Calculations on a substitutional rhenium impurity at the aluminum site in wurtzite AlN (space group P6_3mc) (net spin 4 μB at charge 0 and 5 μB at charge -1, in a metastable form at charge 0) with HSE06 + one-dimensional multiphonon theory (remark: such values missed their lab check badly, and real capture can be far faster) yield a direct multiphonon electron capture cross-section at 300 K, charge state 0 of 6.7e-16 cm², a direct multiphonon electron capture cross-section at 150 K, charge state 0 of 4e-16 cm², a direct multiphonon electron capture cross-section at 450 K, charge state 0 of 1.1e-15 cm², a Cn (300 K, direct multiphonon capture, defect charge q = 0 before capture) of 1.4e-08 cm³/s and an apparent activation energy for thermally activated electron capture, from σn(T) near 300 K, capture at charge 0 of 0.03 eV. Calculations on an isolated pair of neutral Ta and Hg atoms (lowest electronic state found, head-on collision, by centre-of-mass energy) with scalar-relativistic Hartree-Fock (remark: not checked against measurements) yield a classical turning point at 300 eV of 1.016 Å, a classical turning point at 1000 eV of 0.775 Å and a classical turning point at 3000 eV of 0.586 Å. Calculations on the reaction Al(HCOO)* + 2 F* → Al vacancy + AlF2(HCOO)(g) at a top Al atom (originally bonded to 5 F) on α-AlF3, (11-20) surface (1.39 nm² cell) with HSE06-D3(BJ)//r²SCAN+rVV10 (remark: not checked against measurements) yield an E_des of the etch product of 4.41 eV. Calculations on a defect pair of an oxygen-site vacancy and a substitutional carbon impurity at the oxygen site in α-Al2O3 (space group R-3c) (net spin 0 μB at charge 0 and 1 μB at charge -1) with r²SCAN (remark: a lower electronic state was found; from an extrapolated curve; such barriers missed their lab check, and real ones can be far lower) yield a height of the crossing point above the initial-state minimum in the configuration coordinate diagram, hole capture at q = -1 of 1.56 eV.